Computed values

Task: estimate the LDA on r2SCAN+rVV10 geometries result for the 180° domain wall on (10-10) in wurtzite CuI (the zigzag inversion boundary IDB*) (remark: not checked against measurements; a lower form on the path isn't counted).
Answer: wall energy 9.9 mJ/m² and barrier for the whole wall to move one step 178.7 mJ/m²